Calculated properties

Calculations on the surface reaction cyclo[CCCH₂CH₂CCCH₂CH](ads) → cyclo[CCCH₂CH₂CCCHCH](ads) + H(ads) on Ru(0001) with harmonic transition-state theory on RPBE//rev-vdW-DF2 yield a log10 of the forward rate constant in s⁻¹ at 200 °C of 6.4, a log10 of the forward rate constant in s⁻¹ at 300 °C of 7.6, a log10 of the forward rate constant in s⁻¹ at 400 °C of 8.5 and a log10 of the reverse rate coefficient in s⁻¹ per surface site at 300 °C, for unit coverages of the reacting species of 4.3.

Calculations on Al(CH₃)₂I(ads) → Al(CH₃)₂(ads) + I(ads) on Al-terminated Al₃Ti(110) with harmonic transition-state theory on RPBE//rev-vdW-DF2 (remark: an adsorbate has partly split; no saddle, as the path falls straight to the products; further bonds break past the saddle) yield a log10 of the forward rate constant in s⁻¹ at 200 °C of 12.3, a log10 of the forward rate constant in s⁻¹ at 300 °C of 12.3 and a log10 of the forward rate constant in s⁻¹ at 400 °C of 12.2.

Calculations on the reaction NbH(Cp)* → NbH* + (Cp)* on Si-terminated NbSi2(10-12) with harmonic transition-state theory on r2SCAN+rVV10//rev-vdW-DF2 (remark: the same calculation in rev-vdW-DF2 missed its lab check on barriers; no saddle, and the path may rise further) yield a log10 of the forward rate constant in s⁻¹ at 200 °C of -15.6, a log10 of the forward rate constant in s⁻¹ at 300 °C of -10.7 and a log10 of the forward rate constant in s⁻¹ at 400 °C of -7.3.

Calculations on the reaction Cu(P(CH3)3)(acac)* + H* → Cu(P(CH3)3)* + Hacac* on Al-terminated θ-CuAl2(001) (Hacac: acetylacetone (enol), acac: acetylacetonate) with harmonic transition-state theory on RPBE//rev-vdW-DF2 (remark: a bond is so stretched that an adsorbate may be little more than its pieces; the barrier may be far too high, as the path may not begin at the reactant's lowest pose; probably too high; only an estimate, as no saddle converged) yield a log10 of the forward rate constant in site⁻¹ s⁻¹ at 200 °C and unit coverages of 0.2, a log10 of the forward rate constant in site⁻¹ s⁻¹ at 300 °C and unit coverages of 2.8 and a log10 of the forward rate constant in site⁻¹ s⁻¹ at 400 °C and unit coverages of 4.7.

With harmonic transition-state theory on r2SCAN+rVV10//rev-vdW-DF2, we obtain for CH₃NCH₂* → CH₃NCH* + H* on Co/Si-terminated CoSi(100) (remark: the same calculation in rev-vdW-DF2 missed its lab check on barriers; the slab's lower magnetic state isn't used) a log10 of the forward rate constant in s⁻¹ at 200 °C of 8.3, a log10 of the forward rate constant in s⁻¹ at 300 °C of 9.3, a log10 of the forward rate constant in s⁻¹ at 400 °C of 10.0, a log10 of the reverse rate coefficient in s⁻¹ per surface site at 300 °C, for unit coverages of the reacting species of 10.7 and a reactive sticking coefficient at 300 °C (log10) of 0.0.

Calculations on CH₃NC(CH₃)NCH* → CH₃NC(CH₃)NC* + H* on Al/Rh-terminated RhAl(110) with harmonic transition-state theory on optB88-vdW//rev-vdW-DF2 (remark: the same calculation in rev-vdW-DF2 missed its lab check on barriers) yield a log10 of the forward rate constant in s⁻¹ at 200 °C of 4.1, a log10 of the forward rate constant in s⁻¹ at 300 °C of 5.7, a log10 of the forward rate constant in s⁻¹ at 400 °C of 6.9 and a log10 of the reverse rate coefficient in s⁻¹ per surface site at 300 °C, for unit coverages of the reacting species of 4.2.

Calculations on the reaction IrO(EtCp)* → IrO* + (EtCp)* on Ir(111) with harmonic transition-state theory on r2SCAN+rVV10//rev-vdW-DF2 (remark: the same calculation in rev-vdW-DF2 missed its lab check on barriers; a much lower path may exist; DFT didn't follow the whole path) yield a log10 of the forward rate constant in s⁻¹ at 200 °C of 1.5, a log10 of the forward rate constant in s⁻¹ at 300 °C of 3.4, a log10 of the forward rate constant in s⁻¹ at 400 °C of 4.7 and a log10 of the reverse rate coefficient in s⁻¹ per surface site at 300 °C, for unit coverages of the reacting species of -2.8.

With harmonic transition-state theory on rev-vdW-DF2, we obtain for the reaction SiH3Cl* → SiH2Cl* + H* on Si-terminated CoSi2(111) (remark: this method missed its lab check on barriers; DFT didn't follow the whole path) a log10 of the forward rate constant in s⁻¹ at 200 °C of 9.4, a log10 of the forward rate constant in s⁻¹ at 300 °C of 10.0, a log10 of the forward rate constant in s⁻¹ at 400 °C of 10.4, a log10 of the reverse rate coefficient in s⁻¹ per surface site at 300 °C, for unit coverages of the reacting species of 1.8 and a reactive sticking coefficient at 300 °C (log10) of -2.8.